Calculated properties

rock-salt MgO (100) deposited on orthorhombic Ag₃PS₄ (100) by r2SCAN+rVV10 with HSE06 band edges → valence offset (film less substrate) -0.335 eV, conduction offset (film less substrate) 4.06 eV
Fm-3m PbS(100) on P21/c TlAsS2(001) by r2SCAN+rVV10 with HSE06 band edges → valence offset (film less substrate) 1.08 eV, conduction offset (film less substrate) -0.636 eV
cubic BaZrO₃ (100) deposited on TiO₂ (100) (P4₂/mnm) by r2SCAN+rVV10 with HSE06 band edges → valence offset (film less substrate) 0.288 eV, conduction offset (film less substrate) 1.59 eV
orthorhombic perovskite NaMgF₃ (001) deposited on tetragonal CuInS₂ (110) by r2SCAN+rVV10 with HSE06 band edges → valence offset (film less substrate) -5.22 eV, conduction offset (film less substrate) 3.20 eV